First-principles data

| Formula | Symmetry | Method | Lowest optical phonon at the zone centre (negative if imaginary) [cm⁻¹] | Mean electronic relative permittivity | Long-wavelength refractive index (mean over directions) | Birefringence (extraordinary less ordinary index) |
|---|---|---|---|---|---|---|
| cubic AlTl2NaF6 | Fm-3m | DFT (PBEsol) | 51.41 | 3.015 | 1.736 | 0.000 |